Computed values

We ran DFT-PBEsol on the (100) face of RhPd₂Cu₅ (No. 139) (5.7 Å thick film) and found that its work function is 5.00 eV. When the (11-20) surface of BaZnAl2 (R-3m) (4.3 Å film) is calculated with r²SCAN+D3(BJ)-ATM, the work function is 3.38 eV. We ran BLYP on the (010) surface of Sc6PtCu5 (Cmmm) (20.5 Å film) and found that its work function is 3.16 eV. We ran hybrid DFT (HSE06) on the (100) face of W₂RuNi (No. 139) (5.7 Å thick film) and found that its work function is 4.44 eV. We ran DFT-PBEsol on the (101̄0) face of MnCu₄In (No. 186) (8.4 Å thick film) and found that its work function is 4.50 eV. We ran WC on the (010) face of CoRhAs₂ (No. 11) (7.0 Å thick film) and found that its work function is 5.12 eV. We ran DFT-PBEsol on the (010) face of WVO₄ (No. 60) (5.5 Å thick film) (remark: not the ground state) and found that its work function is 4.83 eV. When the (001) face of AgAuTe (No. 12) (22.2 Å thick film) is calculated with SCAN+rVV10, the work function is 4.95 eV.